With PBEsol0, we obtain for Hf2ZrGeSi2N8 (space group C2) (remark: doubtful: it includes the strain energy of another functional's geometry) an energy of mixing from HfGeSiN4 and HfZrSiN4 in the I212121 structure of 43.46 meV/atom.